First-principles data

When the B8 magnesium telluride (10-10) surface (18.3 Å film) is calculated with GGA-PBE, the calculated band-gap energy is 1.15 eV. Experiment gives bulk MgTe (phase not stated) a band gap of 3.5 eV (approximate value).

When the (010) surface of In2AlPAs2 (Cm) (4.1 Å film) is calculated with PBE+D3(BJ), the calculated band-gap energy is 1.72 eV.

When a freestanding sheet of ordered TlCl0.5I0.5 (Amm2) (3 layers) is calculated with HSE06@PBE, the calculated band-gap energy is 1.94 eV.

When the (100) surface of RuCoNiSi6 (Imm2) (3.8 Å film) is calculated with r²SCAN, the calculated band-gap energy is 0.00 eV.